Within DFT-PBEsol, the (101) surface of FeSn4 in P4/mcc (8.5 Å film) is found to have a mean nearest-neighbor separation of 2.544 Å, a film thickness measured between the outermost atomic centers of 7.154 Å and a smallest interatomic separation of 2.402 Å.
Within DFT (r2SCAN), a (10-10) slab of Sc3Ru2IrAl3 in #189 (5.9 Å slab) is found to have a mean nearest-neighbor separation of 2.564 Å, a film thickness measured between the outermost atomic centers of 4.487 Å and a smallest interatomic separation of 2.488 Å.